Computed values

Calculations on C$_{3}$Si$_{7}$ in Cm, no. 8 (biaxial ε$_{∥}$ = +0.8%, (001) plane) with DFT (PBEsol) yield a volume of 13.6 Å³/atom.
Calculations on Cu$_{4}$GeSiTi$_{3}$ in P$\bar{6}$2m, no. 189 with PET-OMAD-S (machine-learned potential) yield a transverse speed of sound in a polycrystal of 3.235 km/s and an elastic Debye temperature of 450.8 K.
With MACE-MPA-0 (machine-learned potential), we obtain for Co$_{4}$NiRu in P$\bar{6}$m2, no. 187 a shear modulus (Hill average) of 103.3 GPa, a Young's modulus (Hill average) of 266.0 GPa, an elastic constant C11 of 366.2 GPa, an elastic constant C12 of 159.2 GPa, an elastic constant C13 of 107.7 GPa and an elastic constant C33 of 397.3 GPa.
Calculations on wolframite-type MgO$_{4}$W in P2/c, no. 13 (-0.75% [100] uniaxial strain) with PBE0@PBE yield a theoretical band gap of 5.85 eV. In experiments on unstrained MgO4W (wolframite, P2/c), the band gap is 4.06 eV (direct, optical absorption).
Calculations on Si$_{2}$Zr in P6$_{4}$22, no. 181 with r2SCAN meta-GGA yield a density of 4.907 g/cm³, a mean distance to the nearest neighbour of 2.693 Å, a lattice constant a of 5.005 Å, a lattice constant c of 6.896 Å and a mean distance from the Zr site to its 10 nearest neighbours of 2.830 Å. Experiment gives Si2Zr (Cmcm) a density of 4.9 g/cm³ (theoretical density).
Calculations on Bi$_{2}$Ca$_{5}$O$_{2}$ in P4/mmm, no. 123 (biaxial ε$_{∥}$ = +1.2%, (001) plane) with HSE06 hybrid DFT yield a theoretical band gap of 1.50 eV.
Calculations on Al$_{2}$B$_{3}$In$_{3}$P$_{8}$ in P222, no. 16 with r2SCAN meta-GGA yield a volume of 18.5 Å³/atom.
Calculations on Ga$_{2}$Ir$_{3}$V in P4/mmm, no. 123 (at 5 GPa) with PBEsol+DMFT yield a largest lasting moment of a d shell in the paramagnet of 0.326 μB, a largest instantaneous moment of a d shell of 1.870 μB and a mass enhancement of the quasiparticles of 1.208.
Calculations on AgAlCa$_{2}$Te$_{4}$ in I$\bar{4}$2m, no. 121 with DFT (PBEsol) (remark: without LO-TO splitting) yield a highest zone-center phonon frequency of 292 cm-1.
Calculations on Cd$_{3}$S$_{3}$SeZn in P4/mmm, no. 123 with DFT (PBEsol) yield a bulk modulus of 83 GPa.
Calculations on bct Sn in I4/mmm, no. 139 with DFT (PBEsol) yield a bulk modulus of 55 GPa. In the lab, it shows a bulk modulus of 56.65 GPa (body-centered tetragonal, high-pressure phase, extrapolated to zero pressure, diamond anvil XRD).
With SG4, we obtain for A15 GeNb$_{3}$ in Pm$\bar{3}$n, no. 223 (biaxial ε$_{∥}$ = -1%, (111) plane) (remark: doubtful: the cells may differ in a second way, such as a distortion that only some of them made, so their differences needn't come from the stated change) a density of states within about 0.2 eV of the Fermi level of 1.324 states/eV per atom.
Calculations on Co$_{2}$GaIr$_{2}$MgTi$_{2}$ in P$\bar{4}$m2, no. 115 with PET-OMat-S (machine-learned potential) yield a lowest optical phonon at the zone centre (negative if imaginary) of 103.9 cm⁻¹.
With r²SCAN+rVV10, we obtain for C2H3P in Cmc21 (at 3 GPa) a volume of 10.5 Å³/atom.
Calculations on Y10CdAg in Cmmm with HSE06 hybrid DFT yield a theoretical band gap of 0.00 eV.
With DFT (PBEsol), we obtain for Ag$_{2}$Cu$_{3}$Ru in P3m1, no. 156 (+2.4% equibiaxial strain in (0001), other strain components zero) (remark: doubtful) a largest spin moment on one atom of 0.585 μB and an energy relative to the unstrained cell of 17.92 meV/atom.
Calculations on Al$_{2}$C$_{2}$Ta in Immm, no. 71 with DFT (PBEsol) yield a bulk modulus of 186 GPa.
With r2SCAN meta-GGA, we obtain for InNiPd$_{4}$ in Cmmm, no. 65 (at 6 GPa) a lattice constant a of 3.959 Å, a lattice constant b of 11.11 Å, a lattice constant c of 3.953 Å, a density of 11.45 g/cm³, a mean distance to the nearest neighbour of 2.678 Å and a shortest distance from Pd to its first shell of neighbours of 2.677 Å.
Calculations on CoNiPt in P3m1, no. 156 (+3% equibiaxial strain in (11$\bar{2}$0), other strain components zero) with DFT (PBEsol) yield a mean distance to the nearest neighbour of 2.521 Å, a shortest distance from Ni to its first shell of neighbours of 2.470 Å and a longest distance from Ni to its first shell of neighbours of 2.737 Å.
Calculations on C$_{6}$H$_{4}$BrN$_{3}$ in Fdd2, no. 43 with DFT-LDA yield a theoretical band gap of 2.73 eV.
Calculations on O$_{6}$SrTa$_{2}$ in P$\bar{3}$1m, no. 162 (biaxial ε$_{∥}$ = -1.2%, (10$\bar{1}$0) plane) with DFT-LDA yield a theoretical smallest direct gap of 4.354 eV. Experiment gives unstrained O6SrTa2 (orthorhombic, Pnma) a band gap of 4.4 eV.
Calculations on Al$_{2}$AsB$_{2}$Sb$_{3}$ in Fmm2, no. 42 with PET-OMat-S (machine-learned potential) yield a lowest optical phonon at the zone centre (negative if imaginary) of 87.22 cm⁻¹.
With TASK, we obtain for Ag$_{2}$SeSiSrTe$_{3}$ in P1, no. 1 a hole mass (harmonic mean over directions) of 0.307 m_e.
With rVV10, we obtain for C$_{7}$H$_{5}$I$_{2}$NO$_{2}$ in P$\bar{1}$, no. 2 a volume of 13.2 Å³/atom.